DFT results

a-Si$_{3}$N$_{4}$ with 4.3 NH$_{2}$/nm² and 4.3 NH/nm², reaction N-H* + MoO2Cl2 → N-MoO2Cl* + HCl at a full inhibitor layer of 1,2,4-triazole (bound by triazole + NH2* → C2H2N3* + NH3; 3.4 per nm²), 1.16 nm² of surface per supercell by r2SCAN+rVV10 (remark: one patch of a glass that a learned potential made; the slab has a lower form) -> TS bond length of the reacting Mo–N pair 2.16 Å, TS bond length of the reacting N–H pair 1.53 Å, TS bond length of the reacting Mo–Cl pair 2.84 Å, TS bond length of the reacting H–Cl pair 1.41 Å